[LAK on r²SCAN geometries] amorphous InGaZnO4, O atom (bonded to 2 In and 1 Ga; 1.55 Å from the defect) at interstitial H (charge +1; as a hydroxyl; nearest metals In at 2.5 Å, Ga at 2.5 Å, Zn at 2.5 Å, In at 2.5 Å and In at 3.0 Å) (remark: such values missed their lab check; a learned potential made the glass): quadrupole coupling C_Q of ¹⁷O = -2.28 MHz